Calculated properties

compound & case & theory & remark & result \\
\hline
beryllium–platinum neutral-atom pair in isolation & lowest potential curve found, separated-atom asymptote set to zero & scalar-relativistic r2SCAN & not checked against measurements; lacks spin-orbit coupling, which matters here & two-body interaction energy at 0.7 Å separation 165.1 eV; two-body interaction energy at 0.8 Å separation 99.07 eV; two-body interaction energy at 0.9 Å separation 59.89 eV; two-body interaction energy at 1 Å separation 35.35 eV; two-body interaction energy at 1.1 Å separation 20.13 eV; two-body interaction energy at 1.2 Å separation 10.68 eV \\
aluminum–titanium neutral-atom pair in isolation & lowest potential curve found, separated-atom asymptote set to zero & scalar-relativistic Hartree-Fock & not checked against measurements & two-body interaction energy at 0.45 Å separation 873.0 eV; two-body interaction energy at 0.5 Å separation 644.6 eV; two-body interaction energy at 0.6 Å separation 381.0 eV; two-body interaction energy at 0.7 Å separation 247.0 eV; two-body interaction energy at 0.8 Å separation 168.8 eV; two-body interaction energy at 0.9 Å separation 112.2 eV \\
technetium–bismuth neutral-atom pair in isolation & lowest potential curve found, separated-atom asymptote set to zero & scalar-relativistic MP2 & not checked against measurements; lacks spin-orbit coupling, which matters here & two-body interaction energy at 2.2 Å separation -1.340 eV; two-body interaction energy at 2.4 Å separation -1.630 eV \\
scandium–tantalum neutral-atom pair in isolation & lowest potential curve found, separated-atom asymptote set to zero & scalar-relativistic Hartree-Fock & not checked against measurements; lacks spin-orbit coupling, which matters here & two-body interaction energy at 1.6 Å separation 11.26 eV; two-body interaction energy at 1.8 Å separation 5.371 eV; two-body interaction energy at 2 Å separation 2.916 eV; two-body interaction energy at 2.2 Å separation 1.450 eV \\
an isolated pair of neutral Nb and La atoms & lowest electronic state found, relative to the separate atoms & scalar-relativistic Hartree-Fock & not checked against measurements & two-body interaction energy at 1.4 Å separation 52.71 eV; two-body interaction energy at 1.5 Å separation 34.39 eV; two-body interaction energy at 1.6 Å separation 22.30 eV; two-body interaction energy at 1.8 Å separation 9.185 eV; two-body interaction energy at 2 Å separation 3.744 eV; two-body interaction energy at 2.2 Å separation 1.581 eV \\
an isolated pair of neutral H and Cd atoms & lowest electronic state found, relative to the separate atoms & scalar-relativistic CCSD(T) & not checked against measurements & two-body interaction energy at 0.25 Å separation 633.3 eV; two-body interaction energy at 0.3 Å separation 431.8 eV; two-body interaction energy at 0.35 Å separation 300.5 eV; two-body interaction energy at 0.4 Å separation 212.2 eV; two-body interaction energy at 0.45 Å separation 152.1 eV; two-body interaction energy at 0.5 Å separation 110.8 eV \\
oxygen–chlorine neutral-atom pair in isolation & lowest potential curve found, separated-atom asymptote set to zero & scalar-relativistic PBE0 & not checked against measurements & two-body interaction energy at 0.35 Å separation 907.0 eV; two-body interaction energy at 0.4 Å separation 650.7 eV; two-body interaction energy at 0.45 Å separation 484.4 eV; two-body interaction energy at 0.5 Å separation 371.7 eV; two-body interaction energy at 0.6 Å separation 224.5 eV; two-body interaction energy at 0.7 Å separation 126.2 eV \\
copper–barium neutral-atom pair in isolation & lowest potential curve found, separated-atom asymptote set to zero & scalar-relativistic ωB97M-V & not checked against measurements & two-body interaction energy at 2.2 Å separation 0.144 eV; two-body interaction energy at 2.4 Å separation -0.712 eV \\
an isolated pair of neutral K atoms & lowest electronic state found, relative to the separate atoms & scalar-relativistic Hartree-Fock & not checked against measurements & two-body interaction energy at 1.1 Å separation 75.48 eV; two-body interaction energy at 1.2 Å separation 55.94 eV; two-body interaction energy at 1.3 Å separation 41.38 eV; two-body interaction energy at 1.4 Å separation 30.76 eV; two-body interaction energy at 1.5 Å separation 22.81 eV; two-body interaction energy at 1.6 Å separation 16.85 eV \\
magnesium–copper neutral-atom pair in isolation & lowest potential curve found, separated-atom asymptote set to zero & scalar-relativistic CCSD(T) & not checked against measurements & two-body interaction energy at 0.15 Å separation 11622.5 eV; two-body interaction energy at 0.2 Å separation 6661.9 eV; two-body interaction energy at 0.25 Å separation 4255.8 eV; two-body interaction energy at 0.3 Å separation 2784.9 eV; two-body interaction energy at 0.35 Å separation 1876.4 eV; two-body interaction energy at 0.4 Å separation 1308.6 eV \\
chlorine–copper neutral-atom pair in isolation & lowest potential curve found, separated-atom asymptote set to zero & scalar-relativistic MP2 & not checked against measurements & two-body interaction energy at 0.2 Å separation 9322.1 eV; two-body interaction energy at 0.25 Å separation 5813.6 eV; two-body interaction energy at 0.3 Å separation 3761.6 eV; two-body interaction energy at 0.35 Å separation 2519.4 eV; two-body interaction energy at 0.4 Å separation 1756.9 eV; two-body interaction energy at 0.45 Å separation 1273.7 eV \\
isolated neutral Hg–Hg atom pair & lowest potential curve found, separated-atom asymptote set to zero & scalar-relativistic Hartree-Fock & not checked against measurements & two-body interaction energy at 1 Å separation 399.9 eV; two-body interaction energy at 1.1 Å separation 260.8 eV; two-body interaction energy at 1.2 Å separation 171.8 eV; two-body interaction energy at 1.3 Å separation 115.1 eV; two-body interaction energy at 1.4 Å separation 77.81 eV; two-body interaction energy at 1.5 Å separation 52.11 eV \\
niobium–mercury neutral-atom pair in isolation & lowest potential curve found, separated-atom asymptote set to zero & scalar-relativistic MP2 & not checked against measurements & two-body interaction energy at 0.35 Å separation 10982.5 eV; two-body interaction energy at 0.9 Å separation 436.1 eV; two-body interaction energy at 1 Å separation 270.5 eV; two-body interaction energy at 1.1 Å separation 172.3 eV; two-body interaction energy at 1.2 Å separation 112.0 eV; two-body interaction energy at 1.3 Å separation 73.96 eV \\
strontium–tungsten neutral-atom pair in isolation & lowest potential curve found, separated-atom asymptote set to zero & scalar-relativistic Hartree-Fock & not checked against measurements & two-body interaction energy at 0.8 Å separation 592.1 eV; two-body interaction energy at 0.9 Å separation 369.4 eV; two-body interaction energy at 1 Å separation 235.4 eV \\
calcium–ruthenium neutral-atom pair in isolation & lowest potential curve found, separated-atom asymptote set to zero & scalar-relativistic LDA & not checked against measurements & two-body interaction energy at 2 Å separation -2.967 eV \\
tantalum–gold neutral-atom pair in isolation & lowest potential curve found, separated-atom asymptote set to zero & scalar-relativistic LDA & not checked against measurements & two-body interaction energy at 0.45 Å separation 7588.9 eV; two-body interaction energy at 0.5 Å separation 5329.0 eV; two-body interaction energy at 0.6 Å separation 2698.6 eV; two-body interaction energy at 0.7 Å separation 1478.4 eV; two-body interaction energy at 0.8 Å separation 845.3 eV; two-body interaction energy at 0.9 Å separation 498.0 eV \\
beryllium–molybdenum neutral-atom pair in isolation & lowest potential curve found, separated-atom asymptote set to zero & scalar-relativistic r2SCAN & not checked against measurements & two-body interaction energy at 1.4 Å separation 6.184 eV; two-body interaction energy at 1.5 Å separation 4.175 eV; two-body interaction energy at 1.6 Å separation 2.721 eV; two-body interaction energy at 1.8 Å separation 0.849 eV; two-body interaction energy at 2 Å separation -0.210 eV; two-body interaction energy at 2.2 Å separation -0.807 eV \\
nickel–cadmium neutral-atom pair in isolation & lowest potential curve found, separated-atom asymptote set to zero & scalar-relativistic CCSD(T) & not checked against measurements & two-body interaction energy at 0.8 Å separation 368.3 eV; two-body interaction energy at 0.9 Å separation 232.5 eV; two-body interaction energy at 1 Å separation 149.1 eV; two-body interaction energy at 1.1 Å separation 96.14 eV; two-body interaction energy at 1.2 Å separation 61.74 eV; two-body interaction energy at 1.3 Å separation 39.52 eV \\
cobalt–selenium neutral-atom pair in isolation & lowest potential curve found, separated-atom asymptote set to zero & scalar-relativistic r2SCAN & not checked against measurements; r2SCAN's free Co atom has a configuration that isn't the lowest in CCSD(T) & two-body interaction energy at 1.5 Å separation 5.462 eV; two-body interaction energy at 1.6 Å separation 1.520 eV; two-body interaction energy at 1.8 Å separation -2.380 eV; two-body interaction energy at 2 Å separation -3.522 eV \\
neon–sodium neutral-atom pair in isolation & lowest potential curve found, separated-atom asymptote set to zero & scalar-relativistic MP2 & not checked against measurements & two-body interaction energy at 0.35 Å separation 788.3 eV; two-body interaction energy at 0.4 Å separation 554.7 eV; two-body interaction energy at 0.45 Å separation 400.3 eV; two-body interaction energy at 0.5 Å separation 296.4 eV; two-body interaction energy at 0.6 Å separation 175.8 eV; two-body interaction energy at 0.7 Å separation 116.7 eV \\
phosphorus–zinc neutral-atom pair in isolation & lowest potential curve found, separated-atom asymptote set to zero & scalar-relativistic PBE0 & not checked against measurements & two-body interaction energy at 1.8 Å separation 1.239 eV; two-body interaction energy at 2 Å separation 0.122 eV; two-body interaction energy at 2.2 Å separation -0.307 eV \\
an isolated pair of neutral Cr and Nb atoms & lowest electronic state found, relative to the separate atoms & scalar-relativistic LDA & not checked against measurements & two-body interaction energy at 0.6 Å separation 912.8 eV; two-body interaction energy at 0.7 Å separation 519.2 eV; two-body interaction energy at 0.8 Å separation 287.7 eV; two-body interaction energy at 0.9 Å separation 161.6 eV; two-body interaction energy at 1 Å separation 91.54 eV; two-body interaction energy at 1.1 Å separation 50.98 eV \\
indium–lead neutral-atom pair in isolation & lowest potential curve found, separated-atom asymptote set to zero & scalar-relativistic Hartree-Fock & not checked against measurements & two-body interaction energy at 0.4 Å separation 8762.9 eV; two-body interaction energy at 0.45 Å separation 6144.0 eV; two-body interaction energy at 0.5 Å separation 4463.0 eV; two-body interaction energy at 0.6 Å separation 2524.8 eV; two-body interaction energy at 0.7 Å separation 1471.8 eV; two-body interaction energy at 0.8 Å separation 883.7 eV \\
copper–rubidium neutral-atom pair in isolation & lowest potential curve found, separated-atom asymptote set to zero & scalar-relativistic Hartree-Fock & not checked against measurements & two-body interaction energy at 0.25 Å separation 10888.2 eV; two-body interaction energy at 0.3 Å separation 7113.7 eV; two-body interaction energy at 0.35 Å separation 4716.3 eV; two-body interaction energy at 0.4 Å separation 3280.2 eV; two-body interaction energy at 0.45 Å separation 2361.8 eV; two-body interaction energy at 0.5 Å separation 1718.8 eV \\
lithium–technetium neutral-atom pair in isolation & lowest potential curve found, separated-atom asymptote set to zero & scalar-relativistic LDA & not checked against measurements & two-body interaction energy at 0.1 Å separation 8801.7 eV; two-body interaction energy at 0.125 Å separation 6069.6 eV; two-body interaction energy at 0.15 Å separation 4390.2 eV; two-body interaction energy at 0.2 Å separation 2563.7 eV; two-body interaction energy at 0.25 Å separation 1663.5 eV; two-body interaction energy at 0.3 Å separation 1138.6 eV \\
isolated neutral Bi–Bi atom pair & lowest potential curve found, separated-atom asymptote set to zero & scalar-relativistic r2SCAN & not checked against measurements & two-body interaction energy at 1 Å separation 468.5 eV; two-body interaction energy at 1.1 Å separation 300.3 eV \\
an isolated pair of neutral S and Ti atoms & lowest electronic state found, relative to the separate atoms & scalar-relativistic PBE0 & not checked against measurements & two-body interaction energy at 1 Å separation 69.60 eV; two-body interaction energy at 1.1 Å separation 44.02 eV; two-body interaction energy at 1.2 Å separation 28.18 eV; two-body interaction energy at 1.3 Å separation 17.15 eV; two-body interaction energy at 1.4 Å separation 9.223 eV; two-body interaction energy at 1.5 Å separation 3.936 eV \\
an isolated pair of neutral Mo and Tl atoms & lowest electronic state found, relative to the separate atoms & scalar-relativistic LDA & not checked against measurements; lacks spin-orbit coupling, which matters here & two-body interaction energy at 1.1 Å separation 179.4 eV; two-body interaction energy at 1.2 Å separation 117.9 eV; two-body interaction energy at 1.3 Å separation 78.59 eV; two-body interaction energy at 1.4 Å separation 52.81 eV; two-body interaction energy at 1.5 Å separation 35.04 eV; two-body interaction energy at 1.6 Å separation 22.82 eV \\
strontium–tantalum neutral-atom pair in isolation & lowest potential curve found, separated-atom asymptote set to zero & scalar-relativistic PBE0 & not checked against measurements; lacks spin-orbit coupling, which matters here & two-body interaction energy at 1.1 Å separation 144.7 eV; two-body interaction energy at 1.2 Å separation 94.49 eV; two-body interaction energy at 1.3 Å separation 62.15 eV; two-body interaction energy at 1.4 Å separation 41.22 eV; two-body interaction energy at 1.5 Å separation 27.10 eV; two-body interaction energy at 1.6 Å separation 17.76 eV \\
an isolated pair of neutral S and Br atoms & lowest electronic state found, relative to the separate atoms & scalar-relativistic CCSD(T) & not checked against measurements & two-body interaction energy at 0.9 Å separation 159.6 eV; two-body interaction energy at 1 Å separation 106.4 eV; two-body interaction energy at 1.1 Å separation 69.65 eV; two-body interaction energy at 1.2 Å separation 44.31 eV; two-body interaction energy at 1.3 Å separation 27.25 eV; two-body interaction energy at 1.4 Å separation 15.99 eV \\
an isolated pair of neutral Mg and Br atoms & lowest electronic state found, relative to the separate atoms & scalar-relativistic ωB97M-V & not checked against measurements & two-body interaction energy at 0.5 Å separation 868.9 eV; two-body interaction energy at 0.7 Å separation 296.6 eV; two-body interaction energy at 0.8 Å separation 179.6 eV; two-body interaction energy at 0.9 Å separation 114.5 eV; two-body interaction energy at 1 Å separation 76.37 eV; two-body interaction energy at 1.1 Å separation 52.45 eV \\
sodium–lanthanum neutral-atom pair in isolation & lowest potential curve found, separated-atom asymptote set to zero & scalar-relativistic PBE0 & not checked against measurements & two-body interaction energy at 1.8 Å separation 7.047 eV; two-body interaction energy at 2 Å separation 3.489 eV; two-body interaction energy at 2.2 Å separation 1.692 eV; two-body interaction energy at 2.4 Å separation 0.709 eV; two-body interaction energy at 2.6 Å separation 0.128 eV; two-body interaction energy at 2.8 Å separation -0.220 eV \\